Simulation summary

Formula, Symmetry, Method, Average electron effective mass [mₑ]
Na3Bi, Fm-3m, r2SCAN+rVV10, 0.04
ZnAgBaF₇, No. 14, r²SCAN, 19.00
Np2H4S, R-3m, r²SCAN, 0.89
La2SiO4Te, Pbcm, r²SCAN, 5.00
C₁₈H₁₄N₂O₄, No. 2, r2SCAN+rVV10, 16.00
Ra2US4, Pbam, r2SCAN+rVV10, 3.50
KCs₃S₄, No. 71, r2SCAN+rVV10, 0.69
HfSc₂MnS₆, No. 146, r²SCAN, 2.00
C₄H₁₂Cl₄FeP, No. 186, r2SCAN+rVV10, 24.00
CrBaP₂O₇, No. 2, r2SCAN+U, 35.00
BiLi₆RbO₆, No. 166, r²SCAN, 0.54
HgBaK₂Sb₂, No. 26, r2SCAN+rVV10, 0.10